Computed values

Q: What does optB88-vdW//rev-vdW-DF2 give for decomposition of SiIOC(CH3)(CHC(CH3)(O))* into SiOC(CH3)(CHC(CH3)(O))* and I* on the Ni/Si termination of NiSi(010) (b < a < c axis convention) (remark: the same calculation in rev-vdW-DF2 missed its lab check; the saddle has no imaginary mode on a rigid slab)?
A: The energy barrier for the surface reaction from the adsorbed initial state is 0.70 eV.

Q: What does HSE06 give for a P–Ti defect pair (P(Si)–Ti(Hf)) in hafnon (HfSiO4) (charge -2, spin 1/2, about C1 symmetry, nucleus: O with 1 Si at 1.62 Å, 1 Ti at 2.11 Å and 1 Hf at 2.21 Å, 2.11 Å from the atom with the most spin)?
A: The isotropic hyperfine interaction with the oxygen-17 nucleus is 5.14 MHz, the anisotropic part b of the ¹⁷O hyperfine interaction (A∥ = a_iso + 2b) is -1.05 MHz, the net unpaired spin inside the atomic Voronoi polyhedron is 0.013 electrons, the l = 0 projected spin population in the atom's PAW sphere is -0.001 electrons and the atomic p spin population ρp (PAW sphere) is -0.002 electrons.

Task: estimate the LC-ωPBE-D3(BJ)/SMD//B3LYP-D4 result for the aqueous cleavage of the Si-Sb bond of SiH2(OH)-SbH2 (a cluster model of antimony-doped silicon) by F⁻ with NH4⁺ (3 further explicit waters, etchant at 1 mol/L, its parts already together, associative path) (remark: this method missed its lab check).
Answer: ΔGRC relative to isolated reactants (T = 25 °C) 21.8 kJ mol⁻¹, relative free energy ΔG of the adduct IM1 at 25 °C (separated reactants taken as zero) 28.0 kJ mol⁻¹, G(INT2) − G(separated reactants) at 25 °C (bond broken, new group on the center) 16.6 kJ mol⁻¹, G(TS3, H transfer) − G(isolated reactants) at 25 °C 31.8 kJ mol⁻¹ and G_rel of the product complex (25 °C, reference: infinitely separated reactants) -41.6 kJ mol⁻¹

Task: estimate the LAK on r2SCAN geometries result for an O atom (bonded to 2 In and 2 Ga at 1.90 to 2.30 Å) in amorphous In-Ga-O with In:Ga = 2:1 (defect-free, quenched sample 5) (remark: such values missed their lab check; a learned potential made the glass; the sign means little, as η is near 1).
Answer: ¹⁷O quadrupolar coupling constant C_Q 1.90 MHz

Task: estimate the r2SCAN result for brittle cleavage parallel to the (110) crystallographic plane of CuZn [Pm-3m] (cut between atomic planes 2.06 Å apart, with Cu and Zn outermost on both sides).
Answer: number of broken bonds per unit area 66.4 per nm² and constrained (uniaxial-strain) modulus M normal to the plane 248 GPa

Task: estimate the ωB97X-D3(BJ) result for the gas-phase reaction of SiH2I2 and Si(CH3)3(N(CH3)2) yielding SiHI2N(CH3)2 and SiH(CH3)3.
Answer: distance between the Si and H atoms of the reacting bond in the first reactant 1.48 Å, MBO(Si–H) for the reacting bond in the first reactant 0.94, Hirshfeld charge of Si in the first reactant 0.24 e, Si–N interatomic distance for the bond undergoing reaction in the second reactant 1.74 Å, MBO of the reacting Si–N bond in reactant 2 1.07 and Hirshfeld (stockholder) charge of silicon in the second reactant 0.41 e

Task: estimate the r2SCAN ΔSCF on r2SCAN+rVV10 geometries result for a Cl atom (bonded to Hf; one of 2 alike) of intact adsorbed HfCl4 on HfO2(001) (monoclinic, hydroxylated, bridging OH at 7.6 nm⁻²) (coverage 0.95 per nm²) (remark: its lab check passed, but had no case like this; partly dissociated, with a bond stretched by over 18%).
Answer: binding energy Eb of the chlorine 2p3/2 level with respect to the vacuum level of the surface without adsorbates (calibrated to one measured line) 202.99 eV

Task: estimate the transition-state theory on rev-vdW-DF2//r2SCAN+rVV10 result for the reaction Ta-N-H* + TaCl5 → Ta-N-TaCl4* + HCl (next cycle's ligand exchange; following N-H* + TaCl5 → N-TaCl4* + HCl and then N-TaCl4* + NH3 → N-TaCl3(NH2)* + HCl and then N-TaCl3(NH2)* + NH3 → N-TaCl2(NH2)2* + HCl and then N-TaCl2(NH2)2* + NH3 → N-TaCl(NH2)3* + HCl and then N-TaCl(NH2)3* + NH3 → N-Ta(NH2)4* + HCl; the grafted Ta is bonded to one NH of the surface) on β-Si3N4(0001) terminated with 6.0 NH2 and 6.0 NH groups per nm² (1.50 nm² cell) (remark: r2SCAN+rVV10 missed its lab check on barriers; a lower path may exist; the products lie above the transition state; the saddle may be that of another motion).
Answer: base-10 logarithm of the forward reaction rate constant (s⁻¹) from the adsorbed complex at 100 °C 6.1, base-10 logarithm of the forward reaction rate constant (s⁻¹) from the adsorbed complex at 200 °C 7.7, base-10 logarithm of the forward reaction rate constant (s⁻¹) from the adsorbed complex at 300 °C 8.7 and base-10 logarithm of the forward reaction rate constant (s⁻¹) from the adsorbed complex at 400 °C 9.4

Task: estimate the HSE06 on r2SCAN geometries result for an O atom (bonded to 3 In and 1 Zn; 2.90 Å from the defect) at an O vacancy with one H 3.9 Å away (charge -1; as H on metal; the missing O was bonded to 2 Ga and 1 Zn; the metals nearest to the vacant site are Ga at 1.3 Å, Ga at 2.1 Å, In at 2.1 Å, Ga at 3.3 Å and Ga at 3.4 Å) in amorphous In-Ga-Zn oxide (In:Ga:Zn = 1:2:1) (remark: such values missed their lab check; a learned potential made the glass; metals trap two of the electrons, and in HSE06 such forms are almost never as stable as charge +1).
Answer: ¹⁷O quadrupolar coupling constant C_Q 2.53 MHz

Task: estimate the HSE06-D3(BJ) on r2SCAN+rVV10 geometries result for ZrSSe (Se-Zr-S from the top) on SnSe2 in the AbC BcA stacking (sites lettered from the bottom, anions in capitals, strained to a common lattice) (remark: not checked against measurements; sensitive to the layer spacing, which this method didn't relax).
Answer: total energy relative to the AbC AbC-stacked bilayer 22.08 meV per unit cell

Task: estimate the r2SCAN+rVV10 + harmonic transition-state theory on rescaled rev-vdW-DF2 geometries and vibrations result for N outdiffusion at Ru(10-15) (stepped surface) (the most weakly bound atom of an adsorbed layer of 9.9 N atoms/nm² (10 per cell), with the others left on the surface, from its most stable site up to 2.15 Å deep to that on the surface) (remark: not checked against measurements; rough, as the saddle is mainly a motion of other atoms; the saddle leads to a state with another adatom moved).
Answer: common logarithm of the first-order rate constant (s⁻¹) at 200 °C -3.7, common logarithm of the first-order rate constant (s⁻¹) at 300 °C -0.7 and common logarithm of the first-order rate constant (s⁻¹) at 400 °C 1.3

Q: What does r2SCAN on HSE06 geometries give for Zn on Al's site next to a vacancy of Al in α-Al2O3 [R-3c] (charge -1, spin 3/2, about C1 symmetry, nucleus: O with 3 Al at 1.87 to 1.94 Å, with the most spin) (remark: the ground state is unsure; in a test radical the isotropic part was over 25% off the all-electron value)?
A: The isotropic hyperfine interaction with the oxygen-17 nucleus is -30.1 MHz and the anisotropic part b of the ¹⁷O hyperfine interaction (A∥ = a_iso + 2b) is -36.8 MHz.